Calculated properties

PBEsol + dilute-defect thermodynamics run on AuAl (space group No. 11), aluminum antisite on the gold site, Au site at Wyckoff position 2e, nearest neighbor is Al at 2.61 Å, cell angle β = 92° (remark: not checked against measurements) finished: E_f,eff (low T, stoichiometric composition) = 0.98 eV
DFT-r2SCAN run on an interstitial N2 molecule in amorphous In-Ga-Zn oxide (In:Ga:Zn = 3:2:1), at a site beside a void where it rests at charge 0 as an N2 molecule, with N bonded to no metal, and N bonded to no metal, Fermi level at the conduction band minimum, against N2 gas (remark: a learned potential made the glass; not checked against measurements; without dispersion; one site in one model) finished: formation energy at charge 0 = 1.44 eV
r²SCAN+rVV10 run on clean Si(100)-p(2×2) with buckled dimers, C atom (in CH3; bonded to 3 H, and to Si of the surface) of reacted AlMe2(OiPr) (split into C4H10AlO (on Si) and CH3 (on Si)), adsorbate coverage of 0.85 per nm² (remark: other products may be lower) finished: bonded C–H distance = 1.09 angstrom, C(adsorbate)-Si(surface) bond distance = 1.89 angstrom, height above the topmost non-hydrogen atom of the adsorbate-free surface = 1.5 angstrom
r²SCAN+rVV10 run on O₂ on amorphous Si₂N₂O with 1.7 NH₂/nm², 3.4 OH/nm² and 3.4 NH/nm², not dissociated, surface concentration 0.85E14 cm-2 (remark: one small patch, and a learned potential made the glass; the surface is metastable, as it has a lower form; at best metastable, as a reacted form is lower in r2SCAN+rVV10) finished: E_def,surf = 0.00 eV, distortion energy of the adsorbate, E_dist,ads = 0.00 eV, interaction energy of the deformed adsorbate and surface = -0.18 eV, dispersion component of the adsorption energy from the nonlocal correlation functional = -0.11 eV, change in zero-point vibrational energy on adsorption = 0.02 eV, highest harmonic ν̃ of the adsorbate = 1621 cm-1
DFT-r2SCAN run on TiSi2 (space group Fddd), free-standing 0.64 nm thick (001) film, with a the shortest axis and c the longest, 3 atomic layers, with 5.1 H atoms/nm² adsorbed in an ordered layer on the top face, 300 K, current along [1-10] (remark: not checked against measurements) finished: ballistic conductance per unit width at E − E_F = -0.2 eV = 3.57 G₀/nm, ballistic conductance per unit width at E − E_F = -0.1 eV = 3.07 G₀/nm, ballistic conductance per unit width at E − E_F = +0.1 eV = 3.23 G₀/nm, ballistic conductance per unit width at E − E_F = +0.2 eV = 4.34 G₀/nm
DFT-r2SCAN run on amorphous In-Ga-Zn oxide (In:Ga:Zn = 1:3:6), In atom (neighbours O at 2.09, 2.10, 2.11, 2.24, 2.30 and 2.31 Å; nearest metal Zn at 2.98 Å; 4.73 Å from the defect) at an O vacancy (charge +1; the missing O was bonded to 4 Zn; nearest metals Zn at 1.8 Å, Zn at 2.1 Å, Zn at 2.7 Å, Zn at 2.8 Å and Ga at 3.5 Å) (remark: not checked against measurements; a learned potential made the glass; this method's Ga and In couplings were 30 to 70% too small in two measured radicals; the isotropic part lacks core polarization; this form is never the stable one in HSE06) finished: ¹¹⁵In hyperfine tensor average (A_xx + A_yy + A_zz)/3 = 48.5 MHz, principal ¹¹⁵In hyperfine coupling constant of least magnitude = 47.9 MHz, middle eigenvalue of the In-115 hyperfine matrix (ordered by magnitude) = 48.0 MHz, largest-magnitude principal value of the ¹¹⁵In hyperfine tensor = 49.7 MHz
LDA on r²SCAN+rVV10 geometries run on a free-standing (001) film of 8 cation layers cut from polar orthorhombic (Pca21) Hf0.5Zr0.5O2, polar axis c, Hf and Zr in alternate planes, with 1 × (F⁻ added on the positive face and O replaced by F on the negative face) per 26 Å² cell (remark: not checked against measurements) finished: E_surf (mean of both faces, relative to the crystal and free HF and H2O at 0 K) = 1.17 J/m2, E_rel w.r.t. bulk monoclinic P21/c, HF(g) and H₂O(g) at 0 K = 285.5 meV per cation, relative energy of the parent bulk polymorph, referenced to bulk monoclinic P21/c = 43.9 meV per cation, vacuum level offset ΔE_vac (positive polar face minus negative polar face) = -0.78 eV
harmonic transition-state theory on optB88-vdW//rev-vdW-DF2 run on surface step NH₃* + F* ⟶ NH₂* + HF* on NiSi₂(111) terminated by Si (remark: the same calculation in rev-vdW-DF2 missed its lab check on barriers; no saddle was found on the path) finished: log10 of the site-normalized forward rate constant in s⁻¹ at unit coverages, 200 °C = 1.6, log10 of the site-normalized forward rate constant in s⁻¹ at unit coverages, 300 °C = 4.0, log10 of the site-normalized forward rate constant in s⁻¹ at unit coverages, 400 °C = 5.7
HSE06 on r²SCAN geometries run on silicon nitride (Si₃N₄), recoil event initiated on the silicon sublattice, β-Si3N4 structure, bonded to 4 N, 182-atom cell at 0 K, kicked along [0.18 -0.36 0.18 -1], 49° from pointing at a bonded neighbour, on a line that passes 0.8 Å from the Si atom 4.1 Å ahead, one trajectory after a recoil of 67.5 eV (remark: not checked against measurements) finished: trajectory's peak potential energy above that of the defect-free crystal = 49.11 eV
r²SCAN+rVV10 on rescaled rev-vdW-DF2 geometries run on atomic carbon incorporated interstitially just below the (110)-oriented Mo surface, most stable subsurface site at depths of 2.15 to 4.3 Å, 1.8 C per nm² (remark: the same calculation in rev-vdW-DF2 missed its lab check on pure metals) finished: C absorption energy relative to CH₄(g) − 2 H₂(g) (negative if exothermic) = 2.54 eV, ΔE relative to on-surface C = 1.39 eV
DFT-HSE06 run on Cl on As's site in free-standing monolayer arsenene (buckled honeycomb) (remark: the same atoms are lower as another defect; such values missed their lab check) finished: (0/-1) defect level above the top of the valence band = 1.82 eV, (0/-1) defect level below the bottom of the conduction band = 0.45 eV, vacuum-aligned ε(0/-1) = -4.03 eV
HSE06 + transition-state theory with r²SCAN prefactors run on O vacancy in a-InGaZnO₄ (quench rate 270 K/ps), 168-atom model no. 5 (remark: a learned potential made the glass; not checked against measurements; corrected for the glass's own relaxation; a lower path may be missing) finished: log₁₀(D / cm² s⁻¹) at 100 °C for E_F = E_CBM, including trapping at q = 0 = -20.4, log₁₀(D / cm² s⁻¹) at 200 °C for E_F = E_CBM, including trapping at q = 0 = -16.4, log₁₀(D / cm² s⁻¹) at 300 °C for E_F = E_CBM, including trapping at q = 0 = -13.8, log₁₀(D / cm² s⁻¹) at 400 °C for E_F = E_CBM, including trapping at q = 0 = -12.0